Calculated properties

hexagonal IrNaTe2 (space group No. 194), +1.5% biaxial strain in the (0001) plane; PBEsol; E(ε) − E(0): 4.358 meV atom⁻¹; average in-plane stress (σ_xx + σ_yy)/2 (tensile > 0): 1.794 GPa
rhombohedral Sn2Pb3S2Se3 (space group No. 160), -1.5% biaxial strain in the (11-20) plane, other dimensions held; PBEsol; E(ε) − E(0): 5.146 meV atom⁻¹; average in-plane stress (σ_xx + σ_yy)/2 (tensile > 0): -2.149 GPa